Calculated properties

an isolated pair of neutral Na and I atoms, lowest electronic state found, head-on collision, by centre-of-mass energy
functional: scalar-relativistic Hartree-Fock
remark: not checked against measurements
distance of closest approach at 1000 eV: 0.521 angstrom
distance of closest approach at 3000 eV: 0.3485 angstrom

Zr–Cd pair (neutral atoms, isolated), lowest electronic state found, head-on collision, vs. center-of-mass energy
functional: scalar-relativistic PBE0
remark: not checked against measurements
distance of closest approach at 1000 eV: 0.691 angstrom
distance of closest approach at 3000 eV: 0.4874 angstrom

an isolated pair of neutral Ca and Y atoms, lowest electronic state found, head-on collision, by centre-of-mass energy
functional: scalar-relativistic CCSD(T)
remark: not checked against measurements; less sure, as one determinant describes the pair poorly
distance of closest approach at 1 eV: 2.587 angstrom
distance of closest approach at 3 eV: 2.191 angstrom

Mg–Ir pair (neutral atoms, isolated), lowest electronic state found, head-on collision, vs. center-of-mass energy
functional: scalar-relativistic r2SCAN
remark: not checked against measurements
distance of closest approach at 300 eV: 0.778 angstrom
distance of closest approach at 1000 eV: 0.549 angstrom
distance of closest approach at 3000 eV: 0.380 angstrom

Kr–Ag pair (neutral atoms, isolated), lowest electronic state found, head-on collision, vs. center-of-mass energy
functional: scalar-relativistic r2SCAN
remark: not checked against measurements
distance of closest approach at 1000 eV: 0.664 angstrom
distance of closest approach at 3000 eV: 0.4707 angstrom

B–Ge pair (neutral atoms, isolated), lowest electronic state found, head-on collision, vs. center-of-mass energy
functional: scalar-relativistic Hartree-Fock
remark: not checked against measurements
distance of closest approach at 1 eV: 1.524 angstrom
distance of closest approach at 3 eV: 1.448 angstrom
distance of closest approach at 10 eV: 1.262 angstrom
distance of closest approach at 30 eV: 1.012 angstrom
distance of closest approach at 100 eV: 0.732 angstrom
distance of closest approach at 300 eV: 0.529 angstrom

Ne–Ru pair (neutral atoms, isolated), lowest electronic state found, head-on collision, vs. center-of-mass energy
functional: scalar-relativistic MP2
remark: not checked against measurements
distance of closest approach at 1000 eV: 0.4789 angstrom
distance of closest approach at 3000 eV: 0.3133 angstrom

K–Cr pair (neutral atoms, isolated), lowest electronic state found, head-on collision, vs. center-of-mass energy
functional: scalar-relativistic LDA
remark: not checked against measurements
distance of closest approach at 1 eV: 1.991 angstrom
distance of closest approach at 3 eV: 1.759 angstrom
distance of closest approach at 10 eV: 1.477 angstrom
distance of closest approach at 30 eV: 1.211 angstrom
distance of closest approach at 100 eV: 0.921 angstrom
distance of closest approach at 300 eV: 0.700 angstrom

Se–Au pair (neutral atoms, isolated), lowest electronic state found, head-on collision, vs. center-of-mass energy
functional: scalar-relativistic MP2
remark: not checked against measurements
distance of closest approach at 1 eV: 1.835 angstrom
distance of closest approach at 3 eV: 1.757 angstrom
distance of closest approach at 10 eV: 1.607 angstrom
distance of closest approach at 30 eV: 1.411 angstrom
distance of closest approach at 100 eV: 1.164 angstrom
distance of closest approach at 300 eV: 0.935 angstrom

F–Ge pair (neutral atoms, isolated), lowest electronic state found, head-on collision, vs. center-of-mass energy
functional: scalar-relativistic r2SCAN
remark: not checked against measurements
distance of closest approach at 1000 eV: 0.4135 angstrom
distance of closest approach at 3000 eV: 0.2694 angstrom

Ca–Cs pair (neutral atoms, isolated), lowest electronic state found, head-on collision, vs. center-of-mass energy
functional: scalar-relativistic r2SCAN
remark: not checked against measurements
distance of closest approach at 1 eV: 2.815 angstrom
distance of closest approach at 3 eV: 2.355 angstrom
distance of closest approach at 10 eV: 1.922 angstrom
distance of closest approach at 30 eV: 1.557 angstrom
distance of closest approach at 100 eV: 1.184 angstrom
distance of closest approach at 300 eV: 0.882 angstrom

an isolated pair of neutral Li and Pd atoms, lowest electronic state found, head-on collision, by centre-of-mass energy
functional: scalar-relativistic LDA
remark: not checked against measurements
distance of closest approach at 1000 eV: 0.3228 angstrom
distance of closest approach at 3000 eV: 0.1903 angstrom

Ni–Sr pair (neutral atoms, isolated), lowest electronic state found, head-on collision, vs. center-of-mass energy
functional: scalar-relativistic r2SCAN
remark: not checked against measurements
distance of closest approach at 1000 eV: 0.593 angstrom
distance of closest approach at 3000 eV: 0.412 angstrom

an isolated pair of neutral Si and Y atoms, lowest electronic state found, head-on collision, by centre-of-mass energy
functional: scalar-relativistic MP2
remark: not checked against measurements; less sure, as one determinant describes the pair poorly
distance of closest approach at 3 eV: 1.773 angstrom
distance of closest approach at 10 eV: 1.558 angstrom

Ar–La pair (neutral atoms, isolated), lowest electronic state found, head-on collision, vs. center-of-mass energy
functional: scalar-relativistic PBE0
remark: not checked against measurements
distance of closest approach at 1000 eV: 0.598 angstrom
distance of closest approach at 3000 eV: 0.4092 angstrom

N–Ir pair (neutral atoms, isolated), lowest electronic state found, head-on collision, vs. center-of-mass energy
functional: scalar-relativistic MP2
remark: not checked against measurements; lacks spin-orbit coupling, which matters here; far from CCSD(T), as second order isn't enough
distance of closest approach at 1 eV: 1.254 angstrom
distance of closest approach at 3 eV: 1.226 angstrom

S–Cr pair (neutral atoms, isolated), lowest electronic state found, head-on collision, vs. center-of-mass energy
functional: scalar-relativistic Hartree-Fock
remark: not checked against measurements
distance of closest approach at 1000 eV: 0.4643 angstrom
distance of closest approach at 3000 eV: 0.3052 angstrom

Cl–Tc pair (neutral atoms, isolated), lowest electronic state found, head-on collision, vs. center-of-mass energy
functional: scalar-relativistic Hartree-Fock
remark: not checked against measurements
distance of closest approach at 1 eV: 1.834 angstrom
distance of closest approach at 3 eV: 1.749 angstrom
distance of closest approach at 10 eV: 1.558 angstrom
distance of closest approach at 30 eV: 1.316 angstrom
distance of closest approach at 100 eV: 1.033 angstrom
distance of closest approach at 300 eV: 0.798 angstrom

an isolated pair of neutral Si and In atoms, lowest electronic state found, head-on collision, by centre-of-mass energy
functional: scalar-relativistic MP2
remark: not checked against measurements
distance of closest approach at 1000 eV: 0.544 angstrom
distance of closest approach at 3000 eV: 0.3692 angstrom

Co–Cd pair (neutral atoms, isolated), lowest electronic state found, head-on collision, vs. center-of-mass energy
functional: scalar-relativistic ωB97M-V
remark: not checked against measurements
distance of closest approach at 1000 eV: 0.610 angstrom
distance of closest approach at 3000 eV: 0.4377 angstrom

Ag–Sb pair (neutral atoms, isolated), lowest electronic state found, head-on collision, vs. center-of-mass energy
functional: scalar-relativistic r2SCAN
remark: not checked against measurements
distance of closest approach at 1 eV: 2.020 angstrom
distance of closest approach at 3 eV: 1.912 angstrom
distance of closest approach at 10 eV: 1.719 angstrom
distance of closest approach at 30 eV: 1.495 angstrom
distance of closest approach at 100 eV: 1.229 angstrom
distance of closest approach at 300 eV: 0.977 angstrom

Tc–Lu pair (neutral atoms, isolated), lowest electronic state found, head-on collision, vs. center-of-mass energy
functional: scalar-relativistic Hartree-Fock
remark: not checked against measurements
distance of closest approach at 3000 eV: 0.520 angstrom

an isolated pair of neutral Sr and W atoms, lowest electronic state found, head-on collision, by centre-of-mass energy
functional: scalar-relativistic CCSD(T)
remark: not checked against measurements; lacks spin-orbit coupling, which matters here; less sure, as one determinant describes the pair poorly
distance of closest approach at 1 eV: 2.282 angstrom
distance of closest approach at 3 eV: 2.005 angstrom

Sc–Cr pair (neutral atoms, isolated), lowest electronic state found, head-on collision, vs. center-of-mass energy
functional: scalar-relativistic ωB97M-V
remark: not checked against measurements
distance of closest approach at 1000 eV: 0.4945 angstrom
distance of closest approach at 3000 eV: 0.3309 angstrom

Na–Y pair (neutral atoms, isolated), lowest electronic state found, head-on collision, vs. center-of-mass energy
functional: scalar-relativistic r2SCAN
remark: not checked against measurements
distance of closest approach at 1000 eV: 0.4807 angstrom
distance of closest approach at 3000 eV: 0.3134 angstrom

free pair of neutral rhenium atoms, lowest electronic state found, head-on collision, vs. center-of-mass energy
functional: scalar-relativistic LDA
remark: not checked against measurements
distance of closest approach at 300 eV: 0.981 angstrom
distance of closest approach at 1000 eV: 0.760 angstrom
distance of closest approach at 3000 eV: 0.579 angstrom

C–Sn pair (neutral atoms, isolated), lowest electronic state found, head-on collision, vs. center-of-mass energy
functional: scalar-relativistic MP2
remark: not checked against measurements
distance of closest approach at 1000 eV: 0.4253 angstrom
distance of closest approach at 3000 eV: 0.2712 angstrom

B–Rh pair (neutral atoms, isolated), lowest electronic state found, head-on collision, vs. center-of-mass energy
functional: scalar-relativistic MP2
remark: not checked against measurements
distance of closest approach at 1000 eV: 0.3822 angstrom
distance of closest approach at 3000 eV: 0.2428 angstrom

an isolated pair of neutral Rh and Pt atoms, lowest electronic state found, head-on collision, by centre-of-mass energy
functional: scalar-relativistic PBE0
remark: not checked against measurements; lacks spin-orbit coupling, which matters here
distance of closest approach at 1 eV: 1.840 angstrom
distance of closest approach at 3 eV: 1.770 angstrom
distance of closest approach at 10 eV: 1.627 angstrom
distance of closest approach at 30 eV: 1.437 angstrom
distance of closest approach at 100 eV: 1.192 angstrom

Fe–Cu pair (neutral atoms, isolated), lowest electronic state found, head-on collision, vs. center-of-mass energy
functional: scalar-relativistic r2SCAN
remark: not checked against measurements
distance of closest approach at 1 eV: 1.700 angstrom
distance of closest approach at 3 eV: 1.595 angstrom
distance of closest approach at 10 eV: 1.406 angstrom
distance of closest approach at 30 eV: 1.191 angstrom
distance of closest approach at 100 eV: 0.945 angstrom
distance of closest approach at 300 eV: 0.727 angstrom

Cr–Ga pair (neutral atoms, isolated), lowest electronic state found, head-on collision, vs. center-of-mass energy
functional: scalar-relativistic LDA
remark: not checked against measurements
distance of closest approach at 1000 eV: 0.529 angstrom
distance of closest approach at 3000 eV: 0.3735 angstrom

Y–Ba pair (neutral atoms, isolated), lowest electronic state found, head-on collision, vs. center-of-mass energy
functional: scalar-relativistic PBE0
remark: not checked against measurements
distance of closest approach at 1 eV: 2.393 angstrom
distance of closest approach at 3 eV: 2.185 angstrom
distance of closest approach at 10 eV: 1.896 angstrom
distance of closest approach at 30 eV: 1.607 angstrom
distance of closest approach at 100 eV: 1.274 angstrom
distance of closest approach at 300 eV: 0.977 angstrom